DFT results

compound, symmetry, system, functional, result
PdAu, Pmma, "(100) surface, 4.7 Å film", PBEsol+DMFT, largest lasting moment of a d shell in the paramagnet 0.055 μB; largest instantaneous moment of a d shell 0.629 μB; mass enhancement of the quasiparticles 1.092
Pt3ZrMg2, "P-3m1, No. 164", "neutral point defect V_Pt (next to 5 Mg and 3 Zr), simulation box of 36 atoms", PBEsol, density of states within about 0.4 eV of the Fermi level 0.485 states/eV per atom
La2O3-type U2N3, -, "(0001) surface, film thickness 17.0 Å", rVV10, net magnetic moment 0.60 μB per atom
AlNiCo2, "P4/mmm, No. 123", -, PBEsol, lattice constant a 3.449 Å; lattice constant c 3.690 Å